Simulation summary

Compound  System  Method  Remark  Adsorbate–substrate bond distance d(Ga–Si) [Å]  z − z(top heavy atom of the adsorbate-free surface) [Å]
clean (001)-oriented C54 TiSi2 surface  Ga atom (bonded to Si of the surface) of reacted GaCl3 (split into Ga (on Si) and 3 × Cl (on Ti)), at a coverage of 0.64/nm²  r2SCAN+rVV10  the thin slab distorts; the surface is metastable, as it has a lower form; other products may be lower  2.66  2.6